[r²SCAN+rVV10] bare Mo(110), reaction SiCl4 → SiCl3* + Cl* (dissociative adsorption), 1.12 nm² cell (remark: other bonds change too): zero-point energy correction to the reaction energy from the separated reactants to the product = 0.00 eV
[r²SCAN+rVV10] Si(110):H (1 H per top Si), etch step F2(g) → F (on a further H) + F (on the site's own Si), with the surface's Si-Si (the named bond) and Si-H parted, which frees HF (the first reaction of F2 near the Si-Si back bond of (*Si)(*SiH)2SiF), periodic slab with a lateral area of 1.25 nm²: ZPE correction to the reaction energy (separated reactants → product) = 0.08 eV
[r²SCAN+rVV10] (0001) surface of fluorinated α-Al₂O₃, 15.3 F atoms/nm², ligand transfer F* + NbCl5 → Cl* + NbFCl4, which hands Cl to a top Al atom (originally bonded to 3 O and 3 F), lateral cell area of 1.37 nm² (remark: a surface atom is also pulled from its site; the product has a lower form): ΔE_ZPE for the reaction, from isolated reactants to isolated products = -0.03 eV
[r²SCAN+rVV10] 2×1 (001) face of Si with hydrogen on the spectator sites and one dimer made up of the first atom and one As atom, reaction Cl* + H* → HCl(g) (recombinative desorption) at neighbouring atoms of two dimers in one row (Si-Cl and Si-H), As without H, 2.36 nm² supercell: zero-point vibrational contribution to the energy of reaction to the separated products = -0.08 eV
[r²SCAN+rVV10] alpha-cristobalite SiO₂ (101) surface, single silanol coverage 4.9 /nm², reaction O-SiMe3* + Hf(NEtMe)4 → O-Hf(NEtMe)3* + SiMe3(NEtMe) (inhibitor's displacement; following O-H* + SiMe3(NMe2) → O-SiMe3* + HNMe2; the grafted Si is bonded to one O of the surface), 1.63 nm² slab cell (remark: other bonds change too): change in zero-point energy from the separated reactants to the separated products = 0.02 eV
[r²SCAN+rVV10] otherwise hydrogen-terminated 4H-SiC(000-1) surface with steps one bilayer high, reaction F* + H* → HF(g) (recombinative desorption) at an atom of a step's edge and a top atom bonded to it (Si-F and C-H), 2.62 nm² slab cell: zero-point vibrational contribution to the energy of reaction to the separated products = -0.12 eV
[r²SCAN+rVV10] W(110) with 3.5 F/nm² on the terrace, etch step *WF3 + *F → WF4(g) (the W is an adatom, and takes F from the terrace), lateral cell area of 1.13 nm² (remark: a structure isn't fully relaxed): ΔZPE for the step to the separated products = -0.02 eV
[r²SCAN+rVV10] clean IrO₂(110), etch step HCl(g) → Cl (on 1 Ir) + H (on 1 O) (HCl splitting its H-Cl bond, starting over Ir and O), lateral cell area of 1.20 nm²: zero-point energy correction to the reaction energy, from separated reactants to product = 0.19 eV